Simulation summary

According to SG4, the (0 0 1) facet of lanthanum platinum germanide LaPtGe2 (Cmcm) (film thickness 11.0 Å) has a work function of 3.74 eV.

According to PBEsol+D3(BJ), Ba2ZnNAs (P21/m) has a calculated E_gap of 0.69 eV.

At the MACE-MPA-0 (machine-learned potential) level, a Cl_{Br} center (4-fold site) in cesium silver bromide CsAg2Br3 (Cmcm) (1 out of 12) shows a substitution energy of -0.12 eV.

According to mTASK, Ca6Si2SO (C2/m) has a hole effective mass (harmonic mean over directions) of 0.357 m0.

According to HSE12, the (10-10) facet of La-Ag-Sn compound LaAg2Sn (P63/mmc) (film thickness 12.4 Å) has a work function of 3.11 eV.

At the BEEF-vdW level, the Ca-Mg-Pd-Ga compound CaMgPd2Ga2 (P-3m1) (remark: doubtful) shows a density of states within about 0.4 eV of the Fermi energy of 0.440 states/eV per atom.

At the HSE06 level, a neutral Co vacancy in TiWCoPt (Pmmm) (32-atom cell) shows a density of states within about 0.4 eV of the Fermi energy of 0.632 states/eV per atom.

According to r2SCAN, a (100) film of YPd2Si2 (about 8 Å thick) (remark: doubtful) has a density of states within about 0.2 eV of the Fermi energy of 0.530 states/eV per atom.

At the HSE06 level, a Ba_{Nb} center in niobium monoxide (Pm-3m) (1 out of 12) (remark: doubtful: it includes the strain energy of another functional's geometry) shows a substitution energy of 4.07 eV.

At the HSE06 level, Mg12CSe11 (P1) (pair in the close arrangement) shows a calculated energy of the lowest unoccupied state relative to the highest occupied state of 1.768 eV, a total spin moment per cell of 4 Bohr magnetons and a largest local spin magnetic moment μ_spin of 1.235 Bohr magnetons.

According to r²SCAN+rVV10, a neutral Al vacancy in LaMn2Al2C (P4/mmm) (24-atom cell) has a density of states within about 0.4 eV of the Fermi energy of 0.465 states/eV per atom, a spin polarisation near the Fermi level of 13.56 %, a total spin moment per cell of 22.19 Bohr magnetons and a largest local spin magnetic moment μ_spin of 3.046 Bohr magnetons.

At the SCAN+rVV10 level, a Bi_{Te} center (site 1 of 3) in a sheet of Pt4S2Se3Te3 (1 out of 6) (remark: doubtful: it includes the strain energy of another functional's geometry) shows a substitution energy of 0.43 eV.

At the PET-MAD-S 1.6 (machine-learned potential) level, Sc4C2SbTe (P-6m2) (remark: without LO-TO splitting) shows a highest Γ-point phonon frequency of 511 cm^-1.

According to r2SCAN, TiZnGa (P63/mmc) has a formation enthalpy of -0.39 eV per atom.

According to HSE06, the (1 1 0) facet of rubidium silver telluride RbAg3Te2 (C2/m) (film thickness 13.0 Å) has an electron affinity of 2.94 eV.

At the r2SCAN level, the Mg-Pd-Ga-Al compound Mg3PdGa2Al3 (P-62m) shows a formation enthalpy of -0.34 eV per atom.